{"compound": "Zr-substituted perovskite BaTiO3 (1 Zr on Ti sites per 8 formula units)", "system": "unstressed", "method": "DFT-LDA", "remark": "not checked against measurements", "E − 0.875 E(perovskite BaTiO3) − 0.125 E(perovskite BaZrO3) [meV per formula unit]": 12.9}